Calculated properties

We ran r²SCAN on a substitutional chlorine impurity at the tellurium site (Cl_Te) (next to 3 Hg and 1 Mg) in Hg2 Mg1 S1 Te2 (Cm) (1 out of 12) and found that its theoretical largest gap near E_F is 0.503 eV and its theoretical energy separation between the highest filled and lowest empty states is 0.000 eV.
We ran GGA-PBEsol on a substitutional germanium impurity at the nitrogen site (Ge_N) (site 1 of 2) in α-strontium cyanamide (Pnma) (1 out of 16) and found that its theoretical largest gap near E_F is 1.861 eV and its theoretical energy separation between the highest filled and lowest empty states is 0.089 eV.